Q: What does DFT (r2SCAN) give for Sr3O(CO4) (I4/mcm)?
A: The volume is 12.9 Å³/atom.

Q: What does DFT (r2SCAN) give for ordered TiGe0.25Si1.75 (P-1)?
A: The mean Bader basin volume (Ti) is 9.9 Å³, the mean Bader basin volume (Ge) is 18.0 Å³ and the mean Bader basin volume (Si) is 16.5 Å³.

Task: estimate the r²SCAN+rVV10 result for manganese selenide (MnSe) (P4/nmm).
Answer: mean Bader charge (Mn) 1.02 e and mean Bader charge (Se) -1.02 e

Task: estimate the DFT (r2SCAN) result for the Au-Zn-Sn compound Au6Zn12Sn (R-3m).
Answer: field gradient Vzz (Sn) -24.6 ×10²¹ V/m² and field gradient's asymmetry (Sn) 0.00

Q: What does DFT (r2SCAN) give for niobium gallium carbide (Nb2GaC) (R-3m)?
A: The calculated band gap is 0.00 eV.

Task: estimate the r²SCAN+rVV10 result for cesium vanadium arsenide (Cs6VAs4) (P63mc).
Answer: states at the Fermi level per eV per atom of its element (V 3d) 0.047, states at the Fermi level per eV per atom of its element (As 4s) 0.001 and states at the Fermi level per eV per atom of its element (As 4p) 1.57

Task: estimate the r²SCAN+rVV10 result for the Pr-Bi compound PrBi (P4/mmm).
Answer: nearest neighbours (Pr–Bi) 3.45 Å

Q: What does r²SCAN+U give for sodium silver uranium chloride (Na2AgUCl8) (P2/m)?
A: The nearest neighbours (Ag–Cl) is 2.41 Å, the nearest neighbours (U–Cl) is 2.53 Å and the nearest neighbours (Na–Cl) is 2.68 Å.

Task: estimate the DFT (r2SCAN) result for the La-Rh-Ga-Sn compound La3RhGa3Sn2 (P-62m).
Answer: reflectance (450 nm) 51 %, reflectance (550 nm) 48 %, reflectance (633 nm) 53 % and reflectance (650 nm) 54 %

Task: estimate the DFT (r2SCAN) result for La2Au2Sn (P4/mbm).
Answer: energy of formation -0.93 eV/atom

Q: What does DFT (r2SCAN) give for Mg2(SeO3)F2 (Pnma)?
A: The electron mass (along a) is 1.5 m_e, the electron mass (along b) is 2.7 m_e and the electron mass (along c) is 10 m_e.

Q: What does r²SCAN+rVV10 give for K3GdAs2S8 (C2/c)?
A: The gap slope with pressure is -55.8 meV/GPa, the calculated gap slope with log volume is 1.01 eV, the calculated least direct gap slope with log volume is 1.04 eV, the log moment slope with log volume is 0.00 and the hydrostatic bulk modulus is 18.1 GPa.